Calculated properties

With DFT-HSE06, we obtain for hexagonal AgAuAl2O4 in P-6m2 (under an applied pressure of 5 GPa) a theoretical Eg of 1.47 eV.

Calculations on tetragonal AgMnCdAlO4 in I-4 with PBEsol+SOC yield a magnetic moment per atom of 0.62 μB per atom.

Calculations on hexagonal VCu2 in P6/mmm with DFT-HSE06 yield an electronic density of states near the Fermi level (within about 0.2 eV) of 0.213 states/eV per atom and an avg. Fermi velocity vF of 5.337 10⁵ m/s.

With HSEsol, we obtain for RhCuTe4 in P2/m a theoretical Eg of 0.00 eV.